{"formula": "Y8SbTe4Se3", "sg": "R-3m", "xc": "r2SCAN+rVV10", "density of states at the Fermi level [per eV per atom]": 0.43}
{"formula": "SrAl3Ge3 (strontium aluminum germanide)", "sg": "R-3", "xc": "DFT-r2SCAN", "density of states at the Fermi level [per eV per atom]": 0.31}
{"formula": "Ba-Ag-Zn-Ga compound Ba2AgZn4Ga3", "sg": "P-4m2", "xc": "DFT-r2SCAN", "density of states at the Fermi level [per eV per atom]": 0.38}
{"formula": "Ba2MgAlSi2 (barium magnesium aluminum silicide)", "sg": "Ibam", "xc": "DFT-r2SCAN", "density of states at the Fermi level [per eV per atom]": 0.60}
{"formula": "Y-Ru-Rh-Ga compound YRuRhGa2", "sg": "I-4m2", "xc": "DFT-r2SCAN", "density of states at the Fermi level [per eV per atom]": 0.25}
{"formula": "Ca6In5N (calcium indium nitride)", "sg": "R-3c", "xc": "DFT-r2SCAN", "density of states at the Fermi level [per eV per atom]": 0.46}
{"formula": "Ta-Al compound TaAl14", "sg": "P42/mnm", "xc": "DFT-r2SCAN", "density of states at the Fermi level [per eV per atom]": 0.36}
{"formula": "CeAsOSe2", "sg": "P21/m", "xc": "DFT-r2SCAN", "density of states at the Fermi level [per eV per atom]": 0.67}
{"formula": "Cr3FeNi12", "sg": "P4/mmm", "xc": "DFT-r2SCAN", "density of states at the Fermi level [per eV per atom]": 1.06}
{"formula": "Sc2GeTe", "sg": "R3m", "xc": "DFT-r2SCAN", "density of states at the Fermi level [per eV per atom]": 0.16}
{"formula": "Mg-Fe compound MgFe5", "sg": "F-43m", "xc": "DFT-r2SCAN", "density of states at the Fermi level [per eV per atom]": 1.35}
{"formula": "ScRuSn4", "sg": "I4/mcm", "xc": "DFT-r2SCAN", "density of states at the Fermi level [per eV per atom]": 0.47}
{"formula": "Mg8NiIr2", "sg": "C2/m", "xc": "DFT-r2SCAN", "density of states at the Fermi level [per eV per atom]": 0.46}
{"formula": "AgAu2Zn2", "sg": "C2/m", "xc": "DFT-r2SCAN", "density of states at the Fermi level [per eV per atom]": 0.23}
{"formula": "Ca8Rh2Ga", "sg": "Cm", "xc": "DFT-r2SCAN", "density of states at the Fermi level [per eV per atom]": 0.82}
{"formula": "La3Rh7Pt2", "sg": "R-3m", "xc": "DFT-r2SCAN", "density of states at the Fermi level [per eV per atom]": 0.70}
{"formula": "Y3Pd2Ge4 (yttrium palladium germanide)", "sg": "C2/m", "xc": "DFT-r2SCAN", "density of states at the Fermi level [per eV per atom]": 0.44}
{"formula": "Ti-Rh-Pd-Cu compound TiRhPdCu", "sg": "Pmmm", "xc": "DFT-r2SCAN", "density of states at the Fermi level [per eV per atom]": 0.19}
{"formula": "Mg-Au-Zn compound Mg6AuZn5", "sg": "P2/m", "xc": "DFT-r2SCAN", "density of states at the Fermi level [per eV per atom]": 0.27}
{"formula": "Ca2Ni4SnSb3 (calcium nickel tin antimonide)", "sg": "P-4m2", "xc": "DFT-r2SCAN", "density of states at the Fermi level [per eV per atom]": 0.50}
{"formula": "Ba-Ni-Au-Sn compound BaNiAuSn2", "sg": "P4/nmm", "xc": "DFT-r2SCAN", "density of states at the Fermi level [per eV per atom]": 0.52}
{"formula": "Ca2IrB10 (calcium iridium boride)", "sg": "Pbam", "xc": "DFT-r2SCAN", "density of states at the Fermi level [per eV per atom]": 0.17}
{"formula": "Ca-La-Sc compound Ca2LaSc", "sg": "P4mm", "xc": "DFT-r2SCAN", "density of states at the Fermi level [per eV per atom]": 0.87}
{"formula": "Zr-Ir-In compound Zr4Ir2In5", "sg": "P2/m", "xc": "DFT-r2SCAN", "density of states at the Fermi level [per eV per atom]": 0.36}